Calculated properties

At the DFT-r2SCAN level, KRuAsO6 (space group P312) shows a K-site Vzz of -0.35 ×10²¹ V/m², a ηQ(K) of 0.00, a magnitude of the K quadrupole coupling constant of 0.514 MHz, a highest nuclear quadrupole resonance frequency of potassium of 0.257 MHz, a Ru-site Vzz of -39.0 ×10²¹ V/m² and a ηQ(Ru) of 0.00.
According to DFT-r2SCAN, Ba2CaPd3O6 (space group Fmmm) has a shear elastic modulus of 24.3 GPa, a Young's modulus E of 66.6 GPa, a negative ratio of transverse to axial strain of 0.37, a calculated density of 6.42 g cm⁻³, a K of 85.9 GPa and an AU of 1.8.
According to DFT-r2SCAN, Nb9O21(AsO4) (space group C2) has an electron DOS effective mass of 2.1 m_0, an effective density of states for electrons at T = 300 K of 7.8e+19 per cm³, an energy separation to the next conduction band of 0.30 eV, an effective mass of a hole (m*h) of 6.2 m_0, a density of states effective mass of holes of 5.9 m_0 and an effective valence band density of states (300 K) of 3.6e+20 per cm³.
According to r2SCAN+rVV10, Sn2I3Br (space group P-3m1) has a formation energy of -0.58 eV atom⁻¹.
At the DFT-r2SCAN level, LaRhAgSn2 (space group P4/nmm) shows a La-site Vzz of 6.91 ×10²¹ V/m², a ηQ(La) of 0.00, a magnitude of the La quadrupole coupling constant of 34.4 MHz, a highest nuclear quadrupole resonance frequency of lanthanum of 7.38 MHz, a Rh-site Vzz of -0.63 ×10²¹ V/m² and a ηQ(Rh) of 0.00.
At the r2SCAN+rVV10 level, Rb4NiAs2 (space group R-3m) shows a total magnetic moment per atom of 0.00 μB/atom.
At the r2SCAN with spin–orbit coupling level, sodium octahydridotriborate (NaB3H8) (space group Pmn21) shows a r2SCAN Eg w/ SOC of 6.17 eV.
At the r2SCAN+rVV10 shifted to the HSE06 gap level, CsPHS3 (space group Cm) shows a refractive index extrapolated to infinite wavelength of 2.06, a high-frequency dielectric constant of 4.26, a RI at 589 nm of 2.14, a birefringence Δn at long wavelengths of 0.090, a birefringence Δn at 589 nm of 0.104 and a constringence of 20.
According to DFT-r2SCAN, SrPdSn2 (space group Cmcm) has a Pd 4d orbital occupancy per atom of 9.4, a normalized first moment of the occupied Pd 4d projected density of states about EF of -3.47 eV, a Sn 5s orbital occupancy per atom of 1.6, a normalized first moment of the occupied Sn 5s projected density of states about EF of -7.31 eV, a Sn 5p orbital occupancy per atom of 3.0 and a normalized first moment of the occupied Sn 5p projected density of states about EF of -2.76 eV.
At the r2SCAN+rVV10 level, Fr2LiPuI6 (space group Fm-3m) shows a conduction-band effective mass of 17.00 m_0.
According to DFT-r2SCAN, LaRh2P (space group Cmmm) has a Rh–P nearest-neighbor distance of 2.29 Å and a La–Rh nearest-neighbor distance of 3.04 Å.
At the DFT-r2SCAN level, Sc5Ir (space group C2/m) shows a total magnetic moment per atom of 0.00 μB/atom.
According to DFT-r2SCAN, Zr2ZnGa9 (space group P4/mmm) has a real part of the relative permittivity at 633 nm of -16 and an ε″(633 nm) of 33.
According to r2SCAN+rVV10, MnSbSe2Br (space group Pnma) has an E(VB) − E(VB−1) in the spin channel of the valence-band maximum of 0.02 eV.
At the DFT-r2SCAN level, VWMo (space group I4mm) shows a V–Mo nearest-neighbor distance of 2.67 Å and a V–W nearest-neighbor distance of 2.68 Å.
At the DFT-r2SCAN level, TiCoPt (space group Cmcm) shows a compression modulus of 190 GPa.
According to DFT-r2SCAN, La9InAl2 (space group P4/mmm) has a μ_0M_s of 0.036 T and a degree of spin polarisation at the Fermi energy of 11 %.
At the r2SCAN+rVV10 level, C8H4F4N2O4 (space group C2/c) shows a Bader volume averaged over C sites of 8.4 Å3, a Bader volume averaged over H sites of 5.4 Å3, a Bader volume averaged over O sites of 16.3 Å3, a Bader volume averaged over N sites of 6.6 Å3 and a Bader volume averaged over F sites of 14.4 Å3.
At the DFT-r2SCAN level, La2Pd4Au2Ge (space group I4/mmm) shows a real part of the relative permittivity at 633 nm of -4.1 and an ε″(633 nm) of 13.
According to DFT-r2SCAN, Ti2SnN (space group R3m) has a real part of the relative permittivity at 633 nm of 4.3 and an ε″(633 nm) of 18.
According to DFT-r2SCAN, LaRhSi (space group P21/c) has a CIE L* of 77, a redness (a*) of -1, a CIE 1976 b* coordinate of 1 and a C* (CIELAB color) of 1.
At the DFT-r2SCAN level, YNpAs2 (space group P4/mmm) shows a DOS(EF) of 0.17 per eV per atom.
According to DFT-r2SCAN, Sc3PTe2 (space group C2/c) has a bare intraband plasma frequency ħω_p of 3.19 eV, a lowest of the three principal unscreened plasma energies of 2.29 eV, a lowest-energy plasmon of 16.92 eV, an absorptance averaged over the solar spectrum in the opaque limit of 61 %, a daylight transmission at 10 nm thickness of 56 % and a hyperbolic window width of 0.00 eV.
At the r2SCAN+rVV10 level, C11H18CdO10 (space group P-1) shows a mean net atomic charge of Cd from Bader analysis of 1.41 e, a mean net atomic charge of H from Bader analysis of 0.32 e, a mean net atomic charge of C from Bader analysis of 0.48 e and a mean net atomic charge of O from Bader analysis of -1.24 e.